Calculated properties

compound & case & method & remark & Bader charge of Hf (ground state) [e] & Bader charge of Hf (with the core hole, counting its charge) [e] \\
\hline
clean m-HfO$_{2}$(001) & surface Hf atom (bonded to 4 O, and to N of the adsorbate; 0.7 Å below the adsorbate-free surface's top heavy atom) beside intact adsorbed SiMe2(NMe2)2, coverage 0.95 per nm² & r2SCAN on r2SCAN+rVV10 geometries & the surface is metastable, as it has a lower form; a bond of the surface opens & 2.54 & 2.67 \\